Calculated properties

[SOGGA] tetragonal MgLaCoAl2 intermetallic (space group P4/mmm, #123), neutral Al_La defect, 30-atom host supercell: D(E) averaged from about 0.4 eV below to about 0.4 eV above EF = 0.496 states/eV per atom
[DFT-PBEsol] monoclinic hafnium zirconium nitride (Hf5Zr2N2) (space group C2/m, #12), B_N defect, 1/8 substitution: D(E) averaged from about 0.4 eV below to about 0.4 eV above EF = 0.887 states/eV per atom
[HSE12] orthorhombic Ti4AgCu3Al4 intermetallic (space group Amm2, #38): D(E) averaged from about 0.4 eV below to about 0.4 eV above EF = 0.318 states/eV per atom, electron spin polarization in an energy window around EF = 3.03 %, maximum local spin moment = 1.320 Bohr magnetons
[DFT-r2SCAN] Ti9ZnIn2 (space group P4/mmm), neutral In vacancy, 24-atom cell: D(E) averaged from about 0.4 eV below to about 0.4 eV above EF = 1.320 states/eV per atom
[DFT-HSE06] cubic Ta3Cu intermetallic (space group Pm-3n, #223): D(E) averaged from about 0.4 eV below to about 0.4 eV above EF = 0.985 states/eV per atom
[DFT-PBEsol] trigonal Ti12Al6C5N (space group P-31m, #162): D(E) averaged from about 0.4 eV below to about 0.4 eV above EF = 0.393 states/eV per atom, mixing energy relative to Ti2AlN and Ti2AlC in the P63/mmc structure = -5.784 meV per atom
[AM05] tetragonal TaV2W3 intermetallic (space group P4/mmm, #123): D(E) averaged from about 0.4 eV below to about 0.4 eV above EF = 0.826 states/eV per atom
[r²SCAN-L] tetragonal Ba2Al2P2N (space group I4/mmm, #139): D(E) averaged from about 0.4 eV below to about 0.4 eV above EF = 0.288 states/eV per atom
[v2-sregTM] Heusler-type trimanganese silicide (remark: doubtful: the cells may be in different spin or electronic states, so their differences needn't come from the stated change): D(E) averaged from about 0.4 eV below to about 0.4 eV above EF = 0.717 states/eV per atom, electron spin polarization in an energy window around EF = -27.34 %, maximum local spin moment = 1.467 Bohr magnetons; vs measured: ordered moment = 1.72 μB (DO3, for Mn, B site)
[r²SCAN+SOC] tetragonal yttrium scandium telluride (Y2ScTe2) (space group P4/mbm, #127), Hf_Y defect, 1/12 substitution: D(E) averaged from about 0.4 eV below to about 0.4 eV above EF = 0.841 states/eV per atom
[DFT-PBEsol] tetragonal Ir4Cu intermetallic (space group I4/m, #87), Au_Cu defect, 1/8 substitution: D(E) averaged from about 0.4 eV below to about 0.4 eV above EF = 0.938 states/eV per atom
[DFT (LDA)] monoclinic PdAu3Al intermetallic (space group C2/m, #12), neutral Pd_Au defect (next to 1 Al, 7 Au and 4 Pd), 30-atom host supercell: D(E) averaged from about 0.4 eV below to about 0.4 eV above EF = 0.318 states/eV per atom
[HISS] CaPd7 (space group Fm-3m): D(E) averaged from about 0.4 eV below to about 0.4 eV above EF = 0.752 states/eV per atom
[HSE06+D3(BJ)] tetragonal BaBi4O6Br2 (space group I4/mmm, #139), Cl_O defect (next to 2 Bi), 1/12 substitution (remark: doubtful): D(E) averaged from about 0.4 eV below to about 0.4 eV above EF = 0.070 states/eV per atom
[DFT-PBEsol] cubic calcium bismuth oxide (Ca2BiO4) (space group Fd-3m, #227): D(E) averaged from about 0.4 eV below to about 0.4 eV above EF = 0.346 states/eV per atom
[r²SCAN+rVV10] hexagonal RuB (ruthenium monoboride) (space group P-6m2, #187), Co_Ru defect, 1/18 substitution: D(E) averaged from about 0.4 eV below to about 0.4 eV above EF = 0.298 states/eV per atom
[TM] cubic ordered Mg0.75Cd0.25Te (space group Pm-3m, #221): D(E) averaged from about 0.4 eV below to about 0.4 eV above EF = 0.198 states/eV per atom, mixing energy relative to CdTe and MgTe in the Fm-3m structure = 6.667 meV per atom
[DFT-r2SCAN] cubic barium nickel bismuth oxide (Ba2NiBiO6) (space group Fm-3m, #225), Ge_Ni defect, 1/4 substitution: D(E) averaged from about 0.4 eV below to about 0.4 eV above EF = 0.169 states/eV per atom
[DFT-PBEsol] LaIr2Al3 (space group Cmcm), neutral Ir-on-Al antisite (5-fold site), 24-atom cell: D(E) averaged from about 0.4 eV below to about 0.4 eV above EF = 0.513 states/eV per atom
[DFT-HSE06] trigonal Ga2AlN2As (space group P3m1, #156), Si_Al defect (3-fold site), 1/6 substitution: D(E) averaged from about 0.4 eV below to about 0.4 eV above EF = 0.117 states/eV per atom
[DFT-HSE06] tetragonal calcium indium nitride (CaInN) (space group P4/nmm, #129), neutral Va_Ca defect, 24-atom host supercell: D(E) averaged from about 0.4 eV below to about 0.4 eV above EF = 0.139 states/eV per atom
[DFT-PBEsol] orthorhombic LaCoIr intermetallic (space group Imma, #74): D(E) averaged from about 0.4 eV below to about 0.4 eV above EF = 1.206 states/eV per atom, VRH shear modulus G = 48.51 GPa, isotropic Young's modulus in the Voigt–Reuss–Hill (VRH) scheme = 132.4 GPa, max. Γ phonon freq. (computed cell) = 216.9 cm^-1, mixing energy relative to LaIr2 and LaCo2 in the Fd-3m structure = -31.62 meV per atom, Poisson's ratio νH in the Hill approximation = 0.364
[DFT-r2SCAN] rhombohedral palladium nickel selenide (Pd3NiSe6) (space group R3, #146), neutral Va_Pd defect (site 1 of 3), 30-atom host supercell: D(E) averaged from about 0.4 eV below to about 0.4 eV above EF = 0.535 states/eV per atom
[DFT-PBEsol] EuMg2Sb2 (space group P-3m1), neutral Mg-on-Eu antisite, 30-atom cell (remark: doubtful): D(E) averaged from about 0.4 eV below to about 0.4 eV above EF = 1.265 states/eV per atom